First-principles data

Al(CH3)2ClF* fragmentation step giving Al(CH3)ClF* + CH3* on an IrAl(110) slab with an Al/Ir mixed termination / rev-vdW-DF2 (remark: this method puts whole depositions too far uphill) / reaction energy (each species adsorbed separately): -0.66 eV
bare W(110) surface, reaction [C4H10O3Si]H* + MoCl5 → [C4H10O3Si]MoCl4* + HCl at a full inhibitor layer of butyltrihydroxysilane (bound by Si(nBu)(OH)3 → SiC4H11O3* + ½ H2; 5.4 per nm²), supercell area of 1.48 nm² / optB88-vdW//r2SCAN+rVV10 (remark: not checked against measurements) / reaction energy (from the separated reactants to the separated products): 0.68 eV
the reaction (EtCp)* + O* → cyclo[C(CHCH3)CHCHCHCH]* + OH* on Ru(0001) / RPBE//rev-vdW-DF2 (remark: not checked against measurements) / reaction energy (each species adsorbed separately): 0.19 eV
Si(001)-(2×1)-H surface with SB steps (unrebonded), reaction H* + H* → H2(g) (recombinative desorption) at two neighbouring atoms of a step's edge (Si-H and Ge-H), surface supercell of 4.73 nm² / RPBE//r2SCAN+rVV10 (remark: not checked against measurements; a state with two lone dangling bonds may have a lower, spin-polarized form) / reaction energy (to the adsorbed products, before desorption): 1.90 eV
amorphous HfO2 with 6.7 OH/nm², reaction O-H* + HfCp2Me2 → O-Hf(C5H5)Me2* + CpH (HfCp2Me2 = bis(cyclopentadienyl)dimethylhafnium) at a full inhibitor layer of bis(dimethylamino)dimethylsilane (bound by SiMe2(NMe2)2 + H* → SiC4H12N* + C2H7N; 1.7 per nm²), less one molecule per cell,, supercell area of 1.19 nm² / ωB97M-V//r2SCAN+rVV10 (remark: not checked against measurements; includes a rearrangement of the surface; one patch of a glass that a learned potential made) / reaction energy (from the separated reactants to the adsorbed products): -0.85 eV
reaction Nb(CH3O)* + H* → Nb* + CH3OH* on Si-terminated NbSi2(10-12) / rev-vdW-DF2 (remark: this method puts whole depositions too far uphill; the surface itself rearranges) / reaction energy (each species adsorbed separately): 1.84 eV
4H-SiC(000-1) with single-bilayer steps and hydrogen passivation everywhere but the reaction site, reaction SiHCl(g) → SiHCl* (addition to dangling bonds; the Si atom bridges the two sites) at an atom of a step's edge and a top atom bonded to it (bare Si and bare C), surface supercell of 2.62 nm² / ωB97M-V//r2SCAN+rVV10 (remark: not checked against measurements; other bonds change too) / reaction energy (from the separated reactants to the product): -3.30 eV
dissociation of adsorbed CCHCH2CCCH2CH2CHO into adsorbed CCHCH2CCCH2CH2CO and H on Ir(211) / optB88-vdW//rev-vdW-DF2 (remark: not checked against measurements) / reaction energy (each species adsorbed separately): -0.47 eV
clean AlAs(110), reaction Te (adatom) + As (top layer) → Te (top layer) + As (adatom) (an adatom's exchange into the top layer), 1.36 nm² cell / HSE06-D3(BJ)//r2SCAN+rVV10 (remark: not checked against measurements) / reaction energy: 0.00 eV
hfac* + CH3OH* → Hhfac* + CH3O* on Rh(211), Hhfac: hexafluoroacetylacetone (enol), hfac: hexafluoroacetylacetonate / RPBE//rev-vdW-DF2 (remark: not checked against measurements) / reaction energy (each species adsorbed separately): -0.63 eV
α-cristobalite SiO2(101) with single silanols (one OH per surface Si) at 4.9 per nm², reaction O-Zr(C5H5)(NMe2)2* + H → O-Zr(C5H5)(NMe2)* + HNMe2 (ligand's removal by a hydrogen atom; following O-H* + ZrCp(NMe2)3 → O-Zr(C5H5)(NMe2)2* + HNMe2; the grafted Zr is bonded to one O of the surface), surface supercell of 1.63 nm² / rev-vdW-DF2//r2SCAN+rVV10 (remark: not checked against measurements) / reaction energy (from the separated reactants to the separated products, at the best site found): -0.64 eV
surface decomposition of SiF3* to SiF2* + F* on the Si termination of TiSi2(111) in the C54 phase / optB88-vdW//rev-vdW-DF2 (remark: not checked against measurements) / reaction energy (each species adsorbed separately): 0.51 eV